DFT results

Compound  System  Theory  Remark  Sc height above the topmost atoms of the clean surface [angstrom]  Δr(Sc) relative to the lattice site [angstrom]  Closest scandium–silicon contact distance [angstrom]  Closest scandium–titanium contact distance [angstrom]  Bader charge on Sc [e]  Maximum host-atom displacement Δr_max [angstrom]
Sc substituting for one Si atom at a depth of 0.5 Å in Si/Ti-terminated C54-TiSi2(131)  axes a < b < c, Sc relaxes off the site  rev-vdW-DF2  a host atom moved far off its site  -0.02  0.90  2.71  2.83  1.29  1.22